rhombohedral NP3Te4Y8 (space group #166) by r2SCAN → calculated SOC-corrected band gap 0.00 eV
orthorhombic CuNpTe3Tl (space group #63) by r2SCAN+rVV10 → E(VB) − E(VB−1) in the spin channel of the valence-band maximum 0.00 eV
tetragonal IrMg5Pd4 (space group #123) by r2SCAN → ε_2 at 3 eV excluding the intraband (Drude) term 7.8, ε_2 at 5 eV excluding the intraband (Drude) term 4.6
trigonal F6HgKRb (space group #156) by r2SCAN → average net Bader charge per Rb atom 0.92 e, average net Bader charge per K atom 0.92 e, average net Bader charge per Hg atom 1.78 e, average net Bader charge per F atom -0.60 e
Ti2MoRh9 (space group P4/mmm) by r2SCAN → bare Drude plasma energy 5.41 eV, smallest principal value of unscreened ħω_p 4.97 eV, energy of the lowest-lying plasmon 9.55 eV, plasmonic figure of merit −ε′/ε″ at 633 nm 0.00, fraction of incident sunlight absorbed by an opaque specimen 32 %, daylight transmittance of a 10 nm film 7 %
monoclinic SbSe5Y6 (space group #12) by r2SCAN+rVV10 → ε_2 at 3 eV excluding the intraband (Drude) term 3.7, ε_2 at 5 eV excluding the intraband (Drude) term 6.5
CaGeS2 (space group Pmc21) by r2SCAN → absolute value of the nuclear quadrupole coupling constant of germanium 62.2 MHz, maximum germanium nuclear quadrupole resonance (NQR) frequency 10.4 MHz
triclinic Bi2Br7Cs (space group #2) by r2SCAN shifted to the HSE06 gap + SOC → RI at 589 nm (vibration direction 24° from a) 2.39, refractive index at 589 nm at 31° to the c axis 2.42, refractive index at 589 nm in a direction 35° from the b axis 2.43
monoclinic Br4Zr (space group #15) by r2SCAN + SOC → valence-band spin splitting Δ_v 0.00 meV, linear-in-k valence-band spin-splitting parameter 0.00 eV Å, spin splitting of the conduction band 0.00 meV, spin-splitting coefficient α_CB 0.00 eV Å
Ba3ScRu2O9 (space group P-3m1) by r2SCAN → largest sphere-integrated spin magnetic moment 1.29 μ_B
orthorhombic PdSe2Tl2 (space group #55) by HSE06 → calculated energy gap 0.20 eV
rhombohedral AuPdYZn (space group #160) by r2SCAN → enthalpy of formation -0.73 eV/atom
tetragonal F4FeRb (space group #127) by r2SCAN+U → average net Bader charge per Rb atom 0.92 e, average net Bader charge per Fe atom 2.15 e, average net Bader charge per F atom -0.77 e
tetragonal Ga2Ir2MgMnTi2 (space group #115) by r2SCAN → Fermi-level density of states g(E_F) in the presence of SOC 0.09 per eV per atom
monoclinic InIrLa2Zn (space group #11) by r2SCAN → reflectance at 450 nm 50 %, reflectance at 550 nm 54 %, reflectance at 633 nm 54 %, reflectance at 650 nm 54 %
triclinic C20H24N2O10 (space group #2) by HSE06 → calculated smallest direct band-gap energy E_g,dir 3.55 eV, calculated SOC-corrected band gap 3.08 eV
BiMg2InO6 (space group R3) by r2SCAN → K/μ 1.87, longitudinal wave velocity 6.17 km s⁻¹, S-wave velocity V_S 3.45 km s⁻¹, mean sound speed 3.84 km s⁻¹, Debye temperature (Θ_D) 503 K, minimum lattice contribution to the thermal conductivity 1.4 W/mK
Na2Ni2CoO6 (space group C2/m) by HSE06 → calculated energy gap 2.30 eV
triclinic C11H9F3N2O3 (space group #2) by HSE06 → calculated smallest direct band-gap energy E_g,dir 3.71 eV, calculated SOC-corrected band gap 3.60 eV
Y3Mg3PdCu2 (space group P-62m) by r2SCAN → CIELAB lightness L* 85, a* (CIELAB colour) -6, b* value 18, C* 19
tetragonal Pt2ScSr (space group #123) by r2SCAN → absorption cross section per unit volume of a small sphere in water from 400 to 700 nm 26 μm²/μm³, absorption cross section per unit volume of a small sphere in water from 700 to 1350 nm 6.3 μm²/μm³
monoclinic Ba2Cl8Np (space group #12) by r2SCAN+rVV10 → volume per atom 26.9 Å³/atom
orthorhombic Fe4Sn6Sr (space group #42) by r2SCAN → incompressibility 67 GPa
F (space group Cmce) by r2SCAN+rVV10 → energy separation between the two highest valence bands 0.00 eV
monoclinic Co4Ni2Pd3 (space group #12) by r2SCAN → enthalpy of formation 0.04 eV/atom
monoclinic Cu2Mg2Zn (space group #15) by r2SCAN → second-order elastic constant C11 136 GPa, second-order elastic constant C12 52.8 GPa, second-order elastic constant C13 57.5 GPa, second-order elastic constant C22 105 GPa, second-order elastic constant C23 59.4 GPa, second-order elastic constant C33 98.0 GPa
monoclinic Bi2IrRhZr2 (space group #6) by r2SCAN → bismuth 6s occupation number per atom 1.6, centroid of the occupied Bi 6s PDOS (E_VBM = 0) -11.46 eV, bismuth 6p occupation number per atom 3.5, centroid of the occupied Bi 6p PDOS (E_VBM = 0) -3.27 eV
monoclinic C12H18O2S (space group #5) by r2SCAN+rVV10 → H–O nearest-neighbor distance 0.98 angstrom, C–H nearest-neighbor distance 1.08 angstrom, nearest-neighbour C–C distance 1.39 angstrom, O–S nearest-neighbor distance 1.52 angstrom
Ni3FeTe4 (space group P-43m) by HSE06 → calculated energy gap 0.00 eV
tetragonal AgAu2In2 (space group #127) by r2SCAN → absorption cross section per unit volume of a small sphere in water from 400 to 700 nm 8.8 μm²/μm³, absorption cross section per unit volume of a small sphere in water from 700 to 1350 nm 1.7 μm²/μm³
orthorhombic Ru4Ta3V (space group #47) by r2SCAN (remark: With all its spins parallel, the crystal lies 11 meV per spin above this order in r2SCAN, which is far less than in the model. So its spins don't follow the model, and none of these values can be relied on) → AFM–PM transition temperature T_N 395 K, magnetic transition temperature (MFA) 581 K, paramagnetic Curie temperature θ_p 389 K, spin wave (SW) bandwidth W_SW 180 meV, spin-wave velocity v_sw (maximum) 26 km s⁻¹, lowest magnon propagation speed 9.2 km s⁻¹
orthorhombic AlAu2Ba (space group #62) by r2SCAN → calculated energy gap 0.00 eV